DFT results

otherwise clean Si(001)-2×1, band of the Ge-H stretch of GeH bonded to three Si (2 modes per cell) at the reacting site before the step H* + H* → H2(g) (at neighbouring atoms of two dimers in one row (Ge-H and Ge-H)), 2.4 nm² cell by PBEsol -> average interatomic distance in the bonds that stretch 1.547 Å